DFT results

m-HfO$_2$, $\mathrm{Nb_{Hf}}$-$\mathrm{Sn_{Hf}}$ pair, charge 0, spin 1/2, about C1 symmetry, nucleus: Hf with 7 O at 2.05 to 2.26 Å, 4.04 Å from the atom with the most spin
functional: PBEsol on HSE06 geometries
spin density integrated over the atom's Voronoi cell: 0.005 electrons

3C-SiC, $\mathrm{Be_{Si}}$, 3C polytype, charge 0, spin 1, about C2v symmetry, nucleus: Si with 4 C at 1.86 to 1.89 Å, 3.66 Å from the atom with the most spin, mean of 2 alike
functional: r2SCAN on HSE06 geometries
spin density integrated over the atom's Voronoi cell: 0.000 electrons

GaAs, $\mathrm{Pd_{Ga}}$, charge 0, spin 3/2, about Td symmetry, nucleus: Ga with 4 As at 2.45 Å, 8.01 Å from the atom with the most spin, mean of 12 alike
functional: hybrid DFT (HSE06)
remark: the ground state is unsure
spin density integrated over the atom's Voronoi cell: 0.007 electrons
local s-channel spin population (PAW-sphere projection): 0.001 electrons
l = 1 component of the spin population in the atom's PAW sphere: 0.005 electrons
integrated d spin density inside the atomic PAW sphere: 0.001 electrons

AlN, $\mathrm{Ca_{Al}}$-$\mathrm{Ca_{Al}}$ pair, charge -1, spin 1/2, about Cs symmetry, nucleus: Al with 4 N at 1.87 to 1.90 Å, 4.5 Å from the atom with the most spin, mean of 2 alike
functional: PBEsol on HSE06 geometries
spin density integrated over the atom's Voronoi cell: 0.005 electrons

Si, $\mathrm{Au_{Si}}$-$\mathrm{In_{Si}}$ pair, charge 0, spin 1, about C3v symmetry, nucleus: In with 3 Si at 2.54 Å and 1 Au at 2.75 Å, part of the defect, 2.75 Å from the atom with the most spin
functional: DD-PBE0 on HSE06 geometries
remark: the ground state is unsure
spin density integrated over the atom's Voronoi cell: 0.023 electrons

monoclinic ZrO$_2$ (P2$_1$/c), $\mathrm{Cl_{O}}$-$\mathrm{F_{O}}$ pair, charge -1, spin 1/2, on the O site with 3 Zr at a mean 2.09 Å and the O site with 3 Zr at a mean 2.09 Å, about C1 symmetry, nucleus: Zr with 5 O at 2.11 to 2.27 Å, 1 F at 2.35 Å and 1 Cl at 2.41 Å, 4.52 Å from the atom with the most spin
functional: DD-PBE0 on HSE06 geometries
remark: this charge is never the stable one
spin density integrated over the atom's Voronoi cell: -0.004 electrons

HfSiO4 (I41/amd), B on Si's site next to Ti on Hf's site, charge 0, spin 1/2, about Cs symmetry, nucleus: Si with 4 O at 1.62 to 1.64 Å, 3.14 Å from the atom with the most spin
functional: DD-PBE0 on HSE06 geometries
remark: a lower, rearranged state exists
spin density integrated over the atom's Voronoi cell: -0.001 electrons

GaN, $\mathrm{Fe_{Ga}}$-$\mathrm{N_{i}}$ pair, charge +2, spin 2, about C1 symmetry, nucleus: Fe with 5 N at 1.93 to 2.04 Å, part of the defect and with the most spin
functional: DD-PBE0 on HSE06 geometries
remark: may be spin-contaminated
spin density integrated over the atom's Voronoi cell: 3.679 electrons